DFT results

uncovered (111) face of copper, surface Cu atom (bonded to 9 Cu, and to C and Co of the adsorbate; 0.1 Å above the adsorbate-free surface's top heavy atom; one of 2 alike) beside intact adsorbed Co(CO)3(NO), coverage 1.14 × 10¹⁴ cm⁻²
functional: r²SCAN+rVV10
shortest Cu–Cu bond length: 2.46 Å
longest Cu–Cu bond: 2.65 Å
r(Cu_surf–C_ads): 2.46 Å
r(Cu_surf–Co_ads): 2.55 Å